Simulation summary

We ran ωB97M-V//r2SCAN+rVV10 with a CCSD(T) cluster correction on the reaction N-Si(SiCl3)Cl2* + N2H4 → N-Si(SiCl3)Cl(NHNH2)* + HCl (co-reactant's ligand exchange; following N-H* + Si2Cl6 → N-Si(SiCl3)Cl2* + HCl; the grafted Si is bonded to one NH of the surface; SiCl3 = trichlorosilyl) on β-Si3N4(0001) terminated with 6.0 NH2 and 6.0 NH groups per nm² (lateral cell area of 1.50 nm²) (remark: r2SCAN+rVV10 missed its lab check on barriers; a higher saddle may lie on the way) and found that its barrier height referenced to the adsorbed state is 0.85 eV, its relative energy of the transition state (zero = separated reactants) is 0.13 eV, its backward barrier from the adsorbed products is 0.70 eV and its overall energy barrier including desorption (largest rise from any state to a later one) is 1.03 eV.

When the etch step (*NH)SiF2(CH3) + HF(g) → *NH2 + SiF3(CH3)(g) (HF breaking the last Si-N back bond) on (101)-oriented α-cristobalite SiO2 with 4.9 single surface silanol groups per square nanometer (1.63 nm² slab model) is calculated with HSE06-D3(BJ)//r2SCAN+rVV10 with a ωB97M-V cluster correction (remark: r2SCAN+rVV10 missed its lab check on barriers), the E_act (adsorbed reactants → TS) is 0.48 eV, the transition state energy ETS referenced to the free reactants is 0.05 eV, the backward barrier from the surface-bound products is 1.03 eV and the overall energy barrier (largest increase from any state to a subsequent one, including desorption) is 0.51 eV.

When the reaction WF6 → WF5* + F* (dissociative adsorption) on clean Ge(100)-p(2×2) with buckled dimers (lateral cell area of 1.28 nm²) is calculated with r2SCAN+rVV10 (remark: this method missed its lab check on barriers; a lower path may exist; the saddle covers only part of the step), the barrier height referenced to the adsorbed state is 0.32 eV, the relative energy of the transition state (zero = separated reactants) is -0.37 eV, the reverse barrier (from the adsorbed state) is 0.26 eV and the max(Ej − Ei) over all states i and later states j of the reaction path is 0.32 eV.

When the reaction B(C2H5)2* → BH(C2H5)* + C2H4(g) (β-hydride elimination; the group's β H atom goes to the B atom that bore the alkyl) at the two atoms of one dimer (Si-B(C2H5)2 and Si-H) on silicon (001)-2x1 passivated with hydrogen except at the sites involved (lateral cell size 2.36 nm²) is calculated with HSE06-D3(BJ)//r2SCAN+rVV10 with a ωB97M-V cluster correction (remark: not checked against measurements; a lower path may exist; no saddle was found), the reaction barrier is 1.64 eV.